DFT results

| compound | space group | theory | bulk elastic modulus [GPa] |
|---|---|---|---|
| NiCuTe | F$\bar{4}$3m, #216 | GGA-PBEsol | 120 |
| Hf$_{2}$TiRu$_{3}$Fe$_{3}$Ge$_{3}$ | Imm2, #44 | GGA-PBEsol | 228 |
| Ba$_{2}$GaTaO$_{6}$ | Fm$\bar{3}$m, #225 | PET-MAD-S 1.6 (machine-learned potential) | 165 |
| NaGeP | P6$_{3}$mc, #186 | PET-OMAD-S (machine-learned potential) | 42 |